Calculations on an In atom (bonded to 6 O; 3.85 Å from the defect) at an O vacancy holding one H (charge -1; as H on metal; the missing O was bonded to 1 In and 2 Zn; nearest metals Zn at 1.8 Å, Zn at 2.0 Å, In at 2.1 Å, In at 3.3 Å and Ga at 3.4 Å) in amorphous In-Ga-Zn oxide (In:Ga:Zn = 3:1:2) with LAK on r2SCAN geometries (remark: such values missed their lab check, which had only other elements; a learned potential made the glass; it may ionize in a larger cell; metals trap two of the electrons, and in HSE06 such forms are almost never as stable as charge +1) yield a QCC C_Q for In-115 of -194 MHz.
Calculations on the ligand transfer O* + PF5 → O-PF4* + F*, which hands F to a top Si atom (originally bonded to 4 O) on amorphous SiO2 with 1.4 free OH per nm² (1.45 nm² cell) with r2SCAN+rVV10 (remark: one patch of a glass that a learned potential made; the site is in a strained three-membered ring; the surface is metastable, as it has a lower form) yield a ΔZPE of activation from the adsorbed state of 0.00 eV, a ZPE(TS) − ZPE(separated reactants) of 0.03 eV and a ΔZPE_ads (before reaction) of 0.03 eV.
With r2SCAN, we obtain for an O atom (bonded to 4 In; 3.28 Å from the defect) at an O vacancy holding one H (charge +1; as H on metal; the missing O was bonded to 3 In; nearest metals In at 2.1 Å, In at 2.2 Å, In at 2.3 Å, In at 3.1 Å and In at 3.2 Å) in amorphous In2O3 (remark: not checked against measurements; a learned potential made the glass; without the cell's charged background, about 0.2 eV higher per unit of positive charge; with the core hole its sign may differ) an O 1s XPS binding energy shift (initial-state approximation) referenced to the mean of all O sites in the defect-free film of -0.10 eV and an O 1s binding energy shift without final-state effects, relative to the same atom in the absence of the defect of 0.14 eV.
Calculations on a freestanding ($\bar{1}$11)-oriented monoclinic Hf$_{0.5}$Zr$_{0.5}$O$_{2}$ (P21/c) thin film with a thickness of 6 cation layers (Hf and Zr in alternate planes, bare, doped with 1 La for Hf and 1 F for O per 44 Å² cell, dopants in the middle layers) with r2SCAN+rVV10 (remark: not checked against measurements; the k-mesh can miss a band edge) yield a depth of the valence band maximum below the higher of the two surface vacuum levels of 6.83 eV, an ionisation energy on the lower-vacuum-level side of 6.47 eV, an EA (higher-vacuum-level surface) of 3.19 eV, an electron affinity relative to the lower of the film's two vacuum levels of 2.83 eV and a calculated VBM–CBM gap (counting any surface states) of 3.65 eV.
With r2SCAN, we obtain for a Zn atom (bonded to 4 O; 2.64 Å from the defect) at an O vacancy (charge 0; the missing O was bonded to 2 In and 1 Zn; nearest metals In at 2.0 Å, In at 2.1 Å, Zn at 2.6 Å, Zn at 2.8 Å and Zn at 3.4 Å) in a-In-Zn-O (cation ratio In:Zn = 1:3) (remark: not checked against measurements; a learned potential made the glass; it may ionize in a larger cell; with the core hole its sign may differ) a Zn 1s XPS binding energy shift (initial-state approximation) referenced to the mean of all Zn sites in the defect-free film of 0.21 eV and a Zn 1s binding energy shift without final-state effects, relative to the same atom in the absence of the defect of 0.44 eV.
Calculations on Y on Zr's site next to a vacancy of O in HfZrO4 (Pc) (on the O site with 1 Hf + 2 Zr neighbours at a mean 2.11 Å, net spin 1 μB at charge 0 and 0 μB at charge -1, in a metastable form at charge -1) with HSE06 (remark: the pair isn't bound at some charges; such values missed their lab check) yield a structural relaxation energy of the q = 0 state from the atomic positions of the q = -1 state of 0.92 eV, a Huang–Rhys factor on the q = 0 potential energy surface, starting from the q = -1 structure of 24, an accepting-mode phonon energy ħΩ for charge state 0, along the 0/-1 configuration coordinate of 31 meV, a structural relaxation energy of the q = -1 state from the atomic positions of the q = 0 state of 0.86 eV, a Huang–Rhys factor on the q = -1 potential energy surface, starting from the q = 0 structure of 22 and an accepting-mode phonon energy ħΩ for charge state -1, along the 0/-1 configuration coordinate of 30 meV.
Calculations on an O atom (bonded to 3 In and 1 Ga; 2.38 Å from the defect) at interstitial H (charge -1; as H on metal; nearest metals In at 1.9 Å, In at 2.0 Å, In at 2.3 Å, Ga at 3.2 Å and In at 3.3 Å) in a-In-Ga-O (cation ratio In:Ga = 2:1) with HSE06 on r2SCAN geometries (remark: such values missed their lab check; a learned potential made the glass; usually not the lowest form at this charge) yield an electric quadrupole coupling constant C_Q of the O-17 nucleus of 2.92 MHz.
Calculations on Au on Al's site in YAl3N4 (Cm) (an ordered alloy, on the 2a site with 4 N neighbours at a mean 1.96 Å) with DD-RSH-CAM yield a distance between Au and its nearest neighbor N in the +4 charge state of 2.07 angstrom, an off-centre displacement of the Au atom at charge +4 of 0.68 angstrom, a distance between Au and its nearest neighbor N in the +3 charge state of 2.08 angstrom, an off-centre displacement of the Au atom at charge +3 of 0.67 angstrom, a distance between Au and its nearest neighbor N in the -1 charge state of 2.12 angstrom and an off-centre displacement of the Au atom at charge -1 of 0.65 angstrom.
With PBEsol ΔSCF on HSE06 geometries, we obtain for a C atom (bonded to 1 H at 1.10 Å and 3 Si at 1.90 to 2.15 Å; 2.2 Å from the defect's centre; 0.9 Å into the amorphous SiO2 from the interface at the Si face (0001) of 4H-SiC) at an O vacancy (charge +1; spin moment 1 μB; 2.0 Å into the amorphous SiO2 from the interface at the Si face (0001) of 4H-SiC) in a stack of SiO$_{2}$ (nitrided) on SiC (4H polytype, polar planes) (remark: atoms' shifts narrowly missed their lab check; one small model of the interface; the mean of any spin-split line; atoms move off their sites; the carrier is trapped on other atoms nearby) a XPS binding-energy shift of C 1s from the same atom's defect-free value of 0.34 eV.
Calculations on the cleavage of the Si–N bond of the silicon nitride cluster model SiF$_{3}$-N(SiH$_{3}$)$_{2}$ by HF in aqueous solution (associative path, 1 extra explicit water, 1 M etchant) with LC-ωPBE-D3(BJ)/SMD//B3LYP-D4 (remark: this method missed its lab check; no saddle was found, so a constrained structure stands in for it) yield a G$_{rel}$ of the 4th TS (Si–N bond-breaking step, 25 °C, separated reactants as reference) of 7.2 kJ/mol.
With transition-state theory on RPBE with r2SCAN+rVV10's prefactor, we obtain for a lone S ad-atom on Al(110) (remark: the same calculation in r2SCAN+rVV10 missed its lab check on barriers) an adatom hop rate per path along the second-easiest diffusion direction at 25 °C of 140000 s⁻¹, an adatom hop rate per path along the second-easiest diffusion direction at 100 °C of 4.1e+06 s⁻¹, an adatom hop rate per path along the second-easiest diffusion direction at 250 °C of 1.9e+08 s⁻¹ and an adatom hop rate per path along the second-easiest diffusion direction at 400 °C of 1.6e+09 s⁻¹.
With rev-vdW-DF2, we obtain for the band of the umbrella of CH3 bonded to Si (3 modes per cell) at the reacting site before the step Cl* + SiMe3* → SiMe3Cl (earlier: SiMe3Cl dissociates at its bond to Cl) on clean Ir(111) surface (1.0 nm² surface cell) (remark: such values missed their lab check in r2SCAN+rVV10) an intensity-weighted mean harmonic frequency of 1225 cm^-1.
Calculations on Ta-doped Σ9 (114)[1$\bar{1}$0] symmetric tilt grain boundary in bcc W (A = 0.85 nm² per solute) with r2SCAN (remark: not checked against measurements) yield an energy change on moving the solute from a substitutional site in bulk W to its most stable site on either fracture surface of -0.26 eV.
With binary-encounter-Bethe (BEB) theory on G0W0 levels//ωB97X-D3(BJ), we obtain for gaseous Ta(SH)5 (name: pentakis(sulfanyl)tantalum) (remark: not checked against measurements) a maximum total electron ionization cross section σ$_{max}$ of 26.6 Å² and a position of the maximum in the electron ionisation cross-section of 60 eV.
Calculations on the reaction 1/2 F2(g) → F(surface) on initially clean AlN(10$\bar{1}$0) after adsorption of 8.6 F atoms per nm² (0.93 nm² supercell) with RPBE//r2SCAN+rVV10 (remark: not checked against measurements; a rebuilt layer, which a real surface needn't reach) yield a ΔE$_{r}$ averaged over the coverage interval starting at 6.5 nm⁻² and ending at this coverage of -2.91 eV.
With HSE06 on r2SCAN geometries, we obtain for an In atom (neighbours O at 2.12, 2.12, 2.18, 2.19, 2.22 and 2.23 Å; nearest metal Ga at 3.14 Å; 2.6 Å from the defect) at interstitial H (charge +1; as a hydroxyl; nearest metals Ga at 2.5 Å, In at 2.6 Å, In at 2.8 Å, In at 2.8 Å and In at 3.1 Å) in amorphous In-Ga-Zn oxide (In:Ga:Zn = 2:3:1) (remark: such values missed their lab check, which had only other elements; a learned potential made the glass; the sign means little, as η is near 1) a QCC C_Q for In-115 of 89 MHz and a quadrupole asymmetry parameter η of 0.88.
With HSE06 on r2SCAN geometries, we obtain for amorphous Si$_{2}$N$_{2}$O with one added Mn atom (averaged over the lowest-energy site in each cell) (remark: not checked against measurements; a learned potential made the glass; the guest binds to a flaw of the glass in some cells) a (+2/0) charge transition level above the VBM of 2.04 eV.
Calculations on an O atom (bonded to 4 In at 2.12 to 2.38 Å) (the higher in coupling of 2 such) in amorphous In-Zn oxide (In:Zn = 5:1) (defect-free, quenched sample 7) with LAK on r2SCAN geometries (remark: such values missed their lab check; a learned potential made the glass) yield an electric quadrupole coupling constant C_Q of the O-17 nucleus of -1.21 MHz.
Calculations on a freestanding GaN thin film with (10$\bar{1}$0) orientation and 6 cation layers derived from the wurtzite structure (P63mc) (bare 2×1 slab) with one-shot HSE06 on r2SCAN+rVV10 orbitals and geometries (remark: not checked against measurements) yield a surface energy σ (mean of both faces) of 1.79 J m⁻² and an E$_{rel}$ (ref. bulk WZ, P63mc) of 307.9 meV per cation.
With r2SCAN on r2SCAN+rVV10 geometries, we obtain for a surface O atom (bonded to 4 Mg, and to Si of the adsorbate; 0.3 Å above the adsorbate-free surface's top heavy atom) beside intact adsorbed SiH2I2 on clean (100) surface of MgO (0.71 nm⁻² coverage) a ground-state Bader charge of O of -1.69 e and a q$_{Bader}$(O) with the core hole (hole charge included) of -0.99 e.
With PBEsol, we obtain for hafnium(IV) carbide (Fm$\bar{3}$m, #225) (tensile loading in the [111] direction, uniaxial stress state) (remark: past the first instability in r2SCAN) a true stress σ at a tensile strain of 32.5% of 83.5 GPa, a true stress σ at a tensile strain of 35% of 84.1 GPa, a true stress σ at a tensile strain of 37.5% of 83.7 GPa and a true stress σ at a tensile strain of 40% of 81.2 GPa.
Calculations on silicon dangling bond with two Si neighbors and one O neighbor, near the interface between Si(001) and SiO$_{2}$ (1.2 Å into the Si from interface 1, total charge 0, reaction: Si-F + H2O → Si-OH + HF) with HISS (remark: one path at one site in one model; an end point may not be fully relaxed; not checked against measurements) yield a relative energy of the initial configuration (zero: neutral passivated defect alone + gaseous H$_{2}$O) of -0.36 eV, an E$_{TS}$ − [E(neutral passivated site) + E(H$_{2}$O, gas)] of 1.32 eV and a FS energy vs. lone neutral passivated center and H$_{2}$O(g) of 0.11 eV.
Calculations on Ni(tmeda)Cl adsorbed on Al-terminated Ni2Al3(10-11) (tmeda: tetramethylethylenediamine) with optB88-vdW//rev-vdW-DF2 (remark: the same calculation in rev-vdW-DF2 missed its lab check) yield a formation energy w.r.t. Ni(s) + CH$_{4}$(g) + NH$_{3}$(g) + HCl(g) + H$_{2}$(g) of 1.40 eV.
Calculations on the Al$_\text{Ga}$-Mg$_\text{Ga}$ complex in beta-gallium sesquioxide (charge 0, spin 1/2, on the Ga site with 6 O at a mean 2.00 Å and the Ga site with 6 O at a mean 2.00 Å, about C1 symmetry, nucleus: Al with 6 O at 1.88 to 2.00 Å, part of the defect, 2.0 Å from the atom with the most spin) with HSE06 (remark: the isotropic part lacks core polarization) yield a ²⁷Al principal hyperfine constant A$_{ii}$ (smallest in magnitude) of -13.8 MHz, an aluminum-27 A-tensor principal value ranked second by magnitude of -16.9 MHz and a principal ²⁷Al hyperfine coupling of largest magnitude of -17.0 MHz.